Simulation summary

cubic Laves phase HfW2 was studied in DFT-r2SCAN, where its magnetic moment per atom equals 0.0 Bohr magnetons per atom.
Within DFT-r2SCAN, ScMg3 (space group P4/nmm) (remark: the magnetic order is undecided) is found to have a magnetic moment per atom of 0.1 Bohr magnetons per atom.
LaCo3 (space group C2/m) was studied in DFT-r2SCAN, where its magnetic moment per atom equals 1.0 Bohr magnetons per atom.
Rb2PoI6 (space group Fm-3m) was studied in r2SCAN+rVV10, where its magnetic moment per atom equals 0.0 Bohr magnetons per atom.
Within r2SCAN+rVV10, InCl (space group P4/nmm) is found to have a magnetic moment per atom of 0.0 Bohr magnetons per atom.
Within DFT-r2SCAN, HoRuGa3 intermetallic (space group Pm-3m) (remark: 4f moments left out) is found to have a magnetic moment per atom of 0.0 Bohr magnetons per atom.
Within HSE06+D3, Cu2Be2Te3 (copper beryllium telluride) (space group I-4m2) is found to have a magnetic moment per atom of 0.0 Bohr magnetons per atom.
Within DFT-PBEsol, bismuth oxyselenide (space group I4/mmm) is found to have a magnetic moment per atom of 0.0 Bohr magnetons per atom.
Th3WN6 (space group R-3m) was studied in DFT-r2SCAN, where its magnetic moment per atom equals 0.0 Bohr magnetons per atom.
Nd4O4Se3 (space group Amm2) was studied in DFT-r2SCAN (remark: 4f moments left out), where its magnetic moment per atom equals 0.0 Bohr magnetons per atom.
Within DFT-r2SCAN, Ca3NiCu2 (space group C2/c) is found to have a magnetic moment per atom of 0.0 Bohr magnetons per atom.
BaZn2O3 (barium zinc oxide) (space group Immm) was studied in DFT-r2SCAN, where its magnetic moment per atom equals 0.0 Bohr magnetons per atom.